ErNb4C5 (space group R-3m) by GGA-PBEsol (remark: 4f moments left out) → total magnetic moment per atom 0.00 μ_B/atom
Cd2InAlS4 (space group I-42m) by a calculation of effective masses (r²SCAN on HSE06's structure, without spin-orbit coupling) → minimum eigenvalue of the hole effective-mass tensor 0.46 m_e, largest principal effective mass of holes 4.25 m_e, vertical energy spacing from the valence band edge to the next band below 1.92 eV, minimum interband spacing to the next-higher band over near-edge electron states 1.05 eV, minimum same-k energy spacing between the topmost valence band and the next near the valence band maximum in r²SCAN 1.84 eV
CaIn7Sn (space group Cm) by r²SCAN, from the optical spectrum → conduction-electron plasma energy 5.37 eV
MoSiN2S (space group P3m1) by r²SCAN → cell volume per atom 13.0 A^3/atom
TaI2ClF6 (space group Cc) by rev-vdW-DF2 → formation energy -2.21 eV per atom
KNaCl2 (space group Imma), compare: mixture by RPBE → RPBE equilibrium volume 30.49 A^3/atom, formation energy computed using the RPBE functional -1.840 eV per atom
NbP2 (space group C2/m) by r²SCAN → photon-energy span of the hyperbolic band 0.00 eV, chroma √(a*² + b*²) 1, L* colour parameter 74, redness (a*) 0.00, CIE b* 1, solar-weighted absorptance of a planar surface 53 %
CsBrF (space group P4/mmm) by r²SCAN → lowest plasma energy ħω_p over all polarisations 0.12 eV, solar-weighted absorptance of a planar surface 64 %, localized surface plasmon resonance quality factor −ε1/ε2 at 1550 nm 6.83, optical reflectance for 1550 nm light 36 %, absolute reflectance anisotropy between polarizations at 1550 nm 91 points
Cs4SnSiP4 (space group C2) by r²SCAN+rVV10 → theoretical density 3.90 g/cm3, energy above the lowest-energy combination of other phases 17 meV atom⁻¹
beta-In2Se3 by r²SCAN+rVV10 → theoretical density 6.09 g/cm3, energy above the lowest-energy combination of other phases 14 meV atom⁻¹, cohesion energy 3.34 eV per atom [experiment: In2Se3 (hexagonal): density 5.8 g/cm³ (298 K); In2Se3 (phase not stated): cohesive energy 3.05 eV per atom (heats of formation)]
anatase-type ZrO2 by r²SCAN → electronic dielectric constant 4.12, lowest optical phonon frequency 134 cm^-1, highest phonon frequency at Γ with the non-analytical term correction 791 cm^-1, largest principal refractive index 2.04, max. principal BEC of Zr 5.44 e [experiment: ZrO2 (phase not stated): electronic permittivity 4.8 (from refractive index squared)]
yttrium gallium carbide (YGaC3) (space group P6/mmm) by r²SCAN, for the best-conducting or the mean polarisation → energy ħω_pl of the lowest plasma resonance (highest-conductivity or mean polarisation) 8.96 eV